transition-state theory on ωB97M-V//r2SCAN+rVV10 gives the reaction N-H* + SiCl4 → N-SiCl3* + HCl on amorphous Si3N4 surface with 4.3 NH2 nm⁻² and 4.3 NH nm⁻² (1.16 nm² cell, gas at 10 Pa) (remark: r2SCAN+rVV10 missed its lab check on sticking probabilities; includes a surface proton's move; its edge-sharing tetrahedra may be unusually reactive; one patch of a glass that a learned potential made; the slab has a lower form) an Arrhenius E_a of the reaction from the adsorbed state at 250 °C of 0.75 eV and a log10 of the surface reaction rate constant relative to the adsorbed state, k in s⁻¹, T = 250 °C of 5.8. transition-state theory on r2SCAN+rVV10 predicts that the reaction O-H* + Ru(EtCp)(dmpd) → O-Ru(EtCp)* + Hdmpd (Ru(EtCp)(dmpd) = (2,4-dimethylpentadienyl)(ethylcyclopentadienyl)ruthenium) at a full inhibitor layer of bis(dimethylamino)dimethylsilane (bound by SiMe2(NMe2)2 + H* → SiC4H12N* + C2H7N; 0.7 per nm²) on amorphous SiO2 with a methylated surface, used as a model of SiOCH, having 2.8 Si-CH3 and 1.4 OH per square nanometer (1.45 nm² cell, gas at 10 Pa) (remark: not checked against measurements; from a constrained structure, not a true saddle; one patch of a glass that a learned potential made; the slab may have a lower form; the top may be a constrained point on the way into the layer; with estimated vibrations) has an Arrhenius E_a of the reaction from the adsorbed state at 250 °C of 1.83 eV, a log10 of the forward prefactor in s⁻¹ at 250 °C, with the adsorbed state as the initial state of 13.7, a log10 of the surface reaction rate constant relative to the adsorbed state, k in s⁻¹, T = 250 °C of -4.0, a log10 of the rate constant of the reverse reaction in s⁻¹ at 250 °C of 5.1 and a log10 of the reactive sticking coefficient at 250 °C of -17.4.